DFT results

- rock-salt neptunium monotelluride(110) slab, 6.5 Å film: r2SCAN vacuum work function 3.12 eV
- rhombohedral C5CrTi3Zr (No. 160), V_Zr^{×}, 40-atom cell: PBEsol+DMFT long-time d-shell moment in the paramagnet (maximum over sites) 0.367 μ_B, maximum equal-time d-shell moment 1.911 μ_B
- ZnCr2GeO6 (R3), Sn substituting for Ge, 1 in 4: HSE06 calculated width of the largest electronic gap close to EF 4.215 eV, calculated occupied-unoccupied gap 4.215 eV, net spin magnetisation per cell 24 μ_B, maximum local spin moment 2.634 μ_B
- trigonal CoF6Pt (No. 163), V_Pt^{×}, 48-atom cell: B3LYP calculated width of the largest electronic gap close to EF 2.278 eV, calculated occupied-unoccupied gap 0.822 eV, net spin magnetisation per cell 22 μ_B, maximum local spin moment 2.987 μ_B